strontium lanthanum iodide (SrLaI4), (001) thin film, thickness ~9 Å, Se replacing the outermost I atoms by revPBE+D3(BJ) → density of states N(E) averaged over approximately EF ± 0.2 eV 0.313 states/eV per atom
hexagonal diplatinum silicide(10-10) surface, 16.9 Å thick layer by DFT (r2SCAN) → density of states N(E) averaged over approximately EF ± 0.2 eV 0.216 states/eV per atom
intermetallic MgIn5 in P-62m, #189 by DFT (r2SCAN) → density of states N(E) averaged over approximately EF ± 0.2 eV 0.474 states/eV per atom
hafnium vanadium selenide (HfVSe4) in C2/m, #12 by PBE+D3(BJ) → density of states N(E) averaged over approximately EF ± 0.2 eV 0.481 states/eV per atom, spin polarization around the Fermi energy 70.30 %, largest on-site spin moment 1.221 μ_B
hafnium zirconium tantalum selenide (HfZrTaSe6) in Cm, #8, atomically thin sheet, N = 2 layers by PBE+D3(BJ) → density of states N(E) averaged over approximately EF ± 0.2 eV 0.323 states/eV per atom
MoPt2-type VPt2 in Immm, (001) surface, 4.2 Å film by r2SCAN+rVV10 → density of states N(E) averaged over approximately EF ± 0.2 eV 1.656 states/eV per atom
Ti3CrN4 in C2/m, (010) surface, 7.4 Å film by DFT (r2SCAN) → density of states N(E) averaged over approximately EF ± 0.2 eV 0.331 states/eV per atom, spin polarization around the Fermi energy -12.72 %, largest on-site spin moment 2.129 μ_B
vaesite (nickel disulphide), (110) surface plane, 7.8 Å thick layer by DFT (r2SCAN) → density of states N(E) averaged over approximately EF ± 0.2 eV 0.672 states/eV per atom
intermetallic MoAl2(010) surface in Cmmm, #65, 18.2 Å thick layer by DFT (r2SCAN) → density of states N(E) averaged over approximately EF ± 0.2 eV 0.738 states/eV per atom
SnSi2Ge3 in P3m1, #156 by DFT (PBEsol) (remark: doubtful) → density of states N(E) averaged over approximately EF ± 0.2 eV 0.064 states/eV per atom
ZnIn2 in I4/mcm, (101) surface, 10.9 Å film by DFT (PBE) → density of states N(E) averaged over approximately EF ± 0.2 eV 0.496 states/eV per atom
magnesium aluminum silicide (MgAl2Si2) in P-3m1, #164, (11-20) surface plane, 8.1 Å thick layer by DFT (PBEsol) → density of states N(E) averaged over approximately EF ± 0.2 eV 0.126 states/eV per atom
Ti2HfCN2 in Imm2, (010) surface, 6.5 Å film by BLYP → density of states N(E) averaged over approximately EF ± 0.2 eV 0.350 states/eV per atom
PtSeTe(11-20) surface in P3m1, #156, 5.9 Å thick layer by DFT (PBEsol) (remark: doubtful) → density of states N(E) averaged over approximately EF ± 0.2 eV 0.395 states/eV per atom
B2 cobalt monoaluminide(110) surface in Pm-3m, #221, 8.0 Å thick layer by DFT (PBE) → density of states N(E) averaged over approximately EF ± 0.2 eV 0.711 states/eV per atom
intermetallic Fe3Sn, (0001) thin film, ca. 8 Å thick by DFT (r2SCAN) → density of states N(E) averaged over approximately EF ± 0.2 eV 0.808 states/eV per atom, spin polarization around the Fermi energy -58.49 %, largest on-site spin moment 2.812 μ_B
Pb, (0001) film, about 15 Å thick by DFT (r2SCAN) → density of states N(E) averaged over approximately EF ± 0.2 eV 0.631 states/eV per atom
RhGe in Pnma by DFT (r2SCAN) → density of states N(E) averaged over approximately EF ± 0.2 eV 0.447 states/eV per atom
intermetallic PdSn4(001) surface in Ccce, #68, 9.8 Å thick layer by DFT (r2SCAN) → density of states N(E) averaged over approximately EF ± 0.2 eV 0.538 states/eV per atom
hafnium titanium silicide (HfTiSi) in Cmcm, #63, (001) surface plane, 10.7 Å thick layer by DFT (r2SCAN) → density of states N(E) averaged over approximately EF ± 0.2 eV 1.113 states/eV per atom
nickel, (111) thin film, ca. 12 Å thick by DFT (PBE) → density of states N(E) averaged over approximately EF ± 0.2 eV 1.788 states/eV per atom, spin polarization around the Fermi energy -80.82 %, largest on-site spin moment 0.696 μ_B
MoAsI in R3m, #160 by PBE+D3(BJ) → density of states N(E) averaged over approximately EF ± 0.2 eV 0.240 states/eV per atom, average electron speed at the Fermi level 3.524 10⁵ m/s
iridium nickel germanide (IrNiGe2) in Pmn2_1, #31 by DFT (PBE) → density of states N(E) averaged over approximately EF ± 0.2 eV 0.198 states/eV per atom
1T-chromium ditelluride by optB88-vdW → density of states N(E) averaged over approximately EF ± 0.2 eV 0.491 states/eV per atom, average electron speed at the Fermi level 5.385 10⁵ m/s, spin polarization around the Fermi energy 44.52 %, largest on-site spin moment 2.917 μ_B
potassium manganese phosphide (KMnP) in P4/nmm, #129, (100) surface plane, 7.6 Å thick layer by DFT (PBE) (remark: not the ground state) → density of states N(E) averaged over approximately EF ± 0.2 eV 0.664 states/eV per atom, spin polarization around the Fermi energy -30.93 %, largest on-site spin moment 2.835 μ_B
MoReS3Se in Pmn2_1, #31, atomically thin sheet, 1 monolayer by PBE+D3(BJ) → density of states N(E) averaged over approximately EF ± 0.2 eV 0.510 states/eV per atom
titanium tin telluride (TiSnTe4) in Imma, #74, (110) surface plane, 11.4 Å thick layer by PBE+rVV10L → density of states N(E) averaged over approximately EF ± 0.2 eV 0.489 states/eV per atom
MoPI in P6_3mc, #186, atomically thin sheet, N = 2 layers by r2SCAN+D3(BJ) → density of states N(E) averaged over approximately EF ± 0.2 eV 0.489 states/eV per atom
intermetallic SnCu, (10-10) thin film, ca. 7 Å thick by DFT (PBE) (remark: doubtful) → density of states N(E) averaged over approximately EF ± 0.2 eV 0.610 states/eV per atom
rock-salt GeC in Fm-3m, (001) surface, 10.9 Å film by DFT (LDA) (remark: doubtful) → density of states N(E) averaged over approximately EF ± 0.2 eV 0.342 states/eV per atom
titanium nickel silicide (TiNiSi2), (100) thin film, around 8 Å in thickness, indices relative to the ordered structure's axes by DFT (PBE) → density of states N(E) averaged over approximately EF ± 0.2 eV 0.474 states/eV per atom
vanadium tin sulfide (VSnS4) in P2/m, #10, atomically thin sheet, 1 monolayer by DFT (LDA) → density of states N(E) averaged over approximately EF ± 0.2 eV 0.470 states/eV per atom, spin polarization around the Fermi energy 44.59 %, largest on-site spin moment 0.659 μ_B